r2SCAN run on alpha-Zn2V2O7 (C2/c), +2.25% shear strain between [010] and [100] finished: calculated E_gap = 2.8 eV
N12-SX run on Mg3ZnO4 (Pm-3m) finished: calculated E_gap = 4.2 eV